CuGa₂PS₂ [I4̄m2, No. 119], [001] axis strained by +4.5%, remaining dimensions unchanged by DFT (LDA) => energy relative to the unstrained cell 14.78 meV/atom, uniaxial stress, positive in tension 5.523 GPa
CuScSeTe [R3m, No. 160], uniaxial strain ∥ [112̄0]: -1.5% by DFT-r2SCAN => energy relative to the unstrained cell 0.910 meV/atom, uniaxial stress, positive in tension -0.694 GPa
B₅Al₃PSb₇ [Pmm2, No. 25], uniaxial strain ∥ [100]: -1.6% by MACE-MPA-0 (machine-learned potential) => energy relative to the unstrained cell 1.562 meV/atom, uniaxial stress, positive in tension -1.480 GPa
MgBe3Se4 [P-43m], -1.5% biaxial strain in the (001) plane by GFN1-xTB (tight binding) => energy relative to the unstrained cell 3.501 meV/atom, mean in-plane stress, positive in tension -2.017 GPa
CoNi₇ [Fm3̄m, No. 225], (001) in-plane biaxial strain of -1% by MEAM (force field) => energy relative to the unstrained cell 1.772 meV/atom, mean in-plane stress, positive in tension -2.640 GPa
LaPtGa2 [Cmmm], -4.5% biaxial strain in the (010) plane by DFT-r2SCAN (remark: doubtful: two programs disagree under PBEsol) => energy relative to the unstrained cell 56.23 meV/atom
scheelite-type barium tungstate [I4₁/a, No. 88], (001) in-plane biaxial strain of -2.25% by PET-OMat-S (machine-learned potential) => energy relative to the unstrained cell 5.912 meV/atom, mean in-plane stress, positive in tension -2.459 GPa
Mg2Si [Fm-3m], +1.6% uniaxial strain along [111] by DFT-PBEsol => energy relative to the unstrained cell 1.640 meV/atom, uniaxial stress, positive in tension 1.680 GPa
AlSiSb [P3m1, No. 156], (112̄0) in-plane biaxial strain of -1.5% by DFT-r2SCAN => energy relative to the unstrained cell 5.246 meV/atom, mean in-plane stress, positive in tension -2.154 GPa
Pt3O4 [Pm-3n], -1% uniaxial strain along [001] by SevenNet-l3i5 (machine-learned potential) => energy relative to the unstrained cell 0.752 meV/atom, uniaxial stress, positive in tension -1.853 GPa
Cd₅Hg₃S₈ [P3m1, No. 156], (112̄0) in-plane biaxial strain of -1.6% by Stillinger-Weber (force field) => energy relative to the unstrained cell 5.042 meV/atom, mean in-plane stress, positive in tension -2.040 GPa
barium hexafluorostannate [Fm3̄m, No. 225], (111) in-plane biaxial strain of -1.6% by PET-MAD-S 1.6+D3(BJ) (machine-learned potential) => energy relative to the unstrained cell 0.403 meV/atom, mean in-plane stress, positive in tension -0.215 GPa
Al₂BAs₃ [Imm2, No. 44], under +1.5% shear between [001] and [100] by PET-MAD-S 1.6 (machine-learned potential) => energy relative to the unstrained cell 1.080 meV/atom, shear stress 1.130 GPa
YAsTe [Pnma], +1.5% shear strain between [001] and [100] by PET-OMAD-S (machine-learned potential) (remark: doubtful: the cells may differ in a second way, such as a distortion that only some of them made, so their differences needn't come from the stated change) => energy relative to the unstrained cell -0.275 meV/atom, shear stress 0.068 GPa
Na₂Al₂As₃ [P2₁/c, No. 14], +2.4% (010) biaxial strain, out-of-plane dimension fixed by DFT-r2SCAN => energy relative to the unstrained cell 6.679 meV/atom, mean in-plane stress, positive in tension 1.810 GPa
Cs₃Na₆SbAs₂O₁₂ [I222, No. 23], under +4.5% shear between [010] and [001] by DFT-PBEsol => energy relative to the unstrained cell 1.900 meV/atom, shear stress 0.783 GPa
Lu2Cu2SrPbS6 [Amm2], -0.75% uniaxial strain along [100] by DFT-r2SCAN => energy relative to the unstrained cell 0.404 meV/atom, uniaxial stress, positive in tension -0.830 GPa
RbZnAuTe₂ [Cmme, No. 67], (010) in-plane biaxial strain of +1.2% by DFT-PBEsol => energy relative to the unstrained cell 0.822 meV/atom, mean in-plane stress, positive in tension 0.367 GPa
ilmenite-type calcium tin oxide, under +1.5% shear between [11̄00] and [112̄0] by SevenNet-0 (machine-learned potential) => energy relative to the unstrained cell 0.525 meV/atom, shear stress 0.808 GPa
strontium peroxide [C2/c, No. 15], under +2.25% shear between [010] and [001] by DFT-PBEsol => energy relative to the unstrained cell 0.805 meV/atom, shear stress 0.769 GPa
In₃S₄ [Fd3̄m, No. 227], +2% (001) biaxial strain, out-of-plane dimension fixed by DFT-r2SCAN (remark: doubtful) => energy relative to the unstrained cell 7.277 meV/atom
Hf4N3 [R-3m], +3% biaxial strain in the (0001) plane by MACE-MPA-0 (machine-learned potential) => energy relative to the unstrained cell 29.66 meV/atom, mean in-plane stress, positive in tension 11.56 GPa
Co₃AgCu₄ [Cm, No. 8], under +3.38% shear between [100] and [010] by PET-OMat-S (machine-learned potential) => energy relative to the unstrained cell 1.671 meV/atom, shear stress 1.240 GPa
TaMoRu₃Co₃ [P4̄m2, No. 115], under +0.75% shear between [100] and [001] by PET-OMat-S (machine-learned potential) => energy relative to the unstrained cell 0.389 meV/atom, shear stress 1.240 GPa
CdAl4SbAs3Se [Pm], +2.25% biaxial strain in the (100) plane, other dimensions held by PET-OMat-S (machine-learned potential) => energy relative to the unstrained cell 11.03 meV/atom, mean in-plane stress, positive in tension 2.896 GPa
Sc₂GaSb [Cmcm, No. 63], uniaxial strain ∥ [001]: -2.4% by CHGNet 0.3.0 (machine-learned potential) => energy relative to the unstrained cell 0.949 meV/atom, uniaxial stress, positive in tension -0.514 GPa
BaSr₂Ti₃O₉ [P4/mmm, No. 123], (100) in-plane biaxial strain of -0.5% by DFT-r2SCAN => energy relative to the unstrained cell 0.835 meV/atom, mean in-plane stress, positive in tension -1.914 GPa
Fe₃As₂O₈ [P1̄, No. 2], +2% (001) biaxial strain, out-of-plane dimension fixed by DFT-PBEsol (remark: doubtful: two programs disagree under PBEsol) => energy relative to the unstrained cell 6.641 meV/atom
O3-NaScO₂, under +2.25% shear between [0001] and [11̄00] by PET-OMat-S (machine-learned potential) => energy relative to the unstrained cell 0.796 meV/atom, shear stress 0.998 GPa
Zr3Bi2Sb [Cmcm], -3% uniaxial strain along [010] by DFT-HSE06 (remark: doubtful) => energy relative to the unstrained cell 13.02 meV/atom
Sn6GeSi5 [P3m1], -1.5% biaxial strain in the (11-20) plane by PET-MAD-S 1.6+D3(BJ) (machine-learned potential) => energy relative to the unstrained cell 4.333 meV/atom, mean in-plane stress, positive in tension -1.716 GPa
silicon dioxide [P6₂22, No. 180], uniaxial strain ∥ [0001]: -1.6% by DFT-r2SCAN => energy relative to the unstrained cell 1.290 meV/atom, uniaxial stress, positive in tension -1.612 GPa